{"compound": "LuAsO4", "space_group": "I4_1/amd", "method": "PBEsol", "crystallographic density D_x [g/cm3]": 6.859, "average distance from each atom to its closest neighbor [Å]": 1.798, "lattice parameter a [Å]": 6.974, "c-axis lattice parameter [Å]": 6.249, "average bond length from As to its 4 closest atoms [Å]": 1.708, "lab value": "a = 6.952, c = 6.23 Å (zircon)"}
{"compound": "NiSi3P4", "space_group": "I-42m", "system": "+2% biaxial strain in the (001) plane", "method": "HSE06", "calculated energy band gap [eV]": 0.82}